Calculated properties

formula; case; functional; remark; C–H separation at the saddle point for the bond that breaks [angstrom]; lower bound on the saddle-point imaginary frequency [cm⁻¹]
bare W(110) surface; "reaction OctPO3H2 → C8H18O3P* + H* (by C-H scission; OctPO3H2 = octylphosphonic acid), surface cell area 1.48 nm²"; r2SCAN+rVV10; crowded by its periodic images; 1.39; 985